Q: What does r2SCAN on r2SCAN+rVV10 geometries give for a surface N atom (bonded to 2 H, and to O of the adsorbate; donating an H bond to N; 0.3 Å above the adsorbate-free surface's top heavy atom) beside reacted O2 (split into O (on Si) and H2NO (with NH2 from the slab, with no bond to the surface)) on (10-10)-oriented β-Si3N4 with surface concentrations of 4.5 × 10¹⁴ NH2/cm² and 4.5 × 10¹⁴ NH/cm² (adsorbate coverage of 0.76 per nm²) (remark: other products may be lower; less sure, as electrons probably drifted into a level that the hole pulls down)?
A: The Bader charge of N with the core hole (hole charge included) is -0.67 e.

Q: What does DFT (r2SCAN) give for Mg on Ga's site next to Si on Ga's site in wurtzite GaN (space group P63mc) (charge 0)?
A: The Q_N (Bader, single atom at r = 1.1 Å from the defect centre) is -1.98 e, the N Bader charge averaged over 2 atoms located 2.4 Å from the center of the defect is -1.85 e, the N Bader charge averaged over 2 atoms located 2.6 Å from the center of the defect is -1.72 e, the Ga Bader charge averaged over 4 atoms located 2.7 Å from the center of the defect is 1.61 e, the Q_N (Bader, single atom at r = 3.2 Å from the defect centre) is -1.85 e and the Q_N (Bader, single atom at r = 3.5 Å from the defect centre) is -1.72 e.

Task: estimate the DFT (r2SCAN) result for the Ti–Zr complex (Ti_Al–Zr_Al) in wurtzite aluminum nitride (space group P6_3mc, no. 186) (in the q = -2 charge state).
Answer: Q_N (Bader, single atom at r = 1.6 Å from the defect centre) -2.13 e, Q_N (Bader, single atom at r = 2.0 Å from the defect centre) -2.35 e, Al Bader charge averaged over 2 atoms located 2.7 Å from the center of the defect 2.38 e, N Bader charge averaged over 2 atoms located 2.8 Å from the center of the defect -2.31 e, Al Bader charge averaged over 2 atoms located 2.9 Å from the center of the defect 2.39 e and Q_N (Bader, single atom at r = 2.9 Å from the defect centre) -2.30 e

Task: estimate the r2SCAN on r2SCAN+rVV10 geometries result for an N atom (in a molecule with no bond to the surface; bonded to 2 C and Ta; N-C 1.44 to 1.45 Å, N-Ta 2.03 Å; one of 4 alike) of intact adsorbed Ta(NMe2)5 on hydroxylated α-Al2O3(0001) surface with 15.3 bridging OH groups per nm² (adsorbate coverage of 0.73 per nm²).
Answer: ground-state Bader charge of N -1.26 e, Bader charge of N with the core hole (hole charge included) -1.20 e, adsorbate's uptake of Bader electrons in response to core ionisation (overstates the charge transfer) 0.05 and difference between the highest and lowest initial-state N 1s shifts of like atoms 0.20 eV

Q: What does r2SCAN on r2SCAN+rVV10 geometries give for a surface N atom (bonded to 2 H and Si, and to Al of the adsorbate; donating an H bond to N; 0.1 Å below the adsorbate-free surface's top heavy atom) beside intact adsorbed AlMe3 on NH2/H-terminated Si(100)-(2×1) (one of each per dimer, all NH2 on the same side of the dimer row) (adsorbate coverage of 0.85 per nm²)?
A: The ground-state Bader charge of N is -1.71 e and the Bader charge of N with the core hole (hole charge included) is -1.50 e.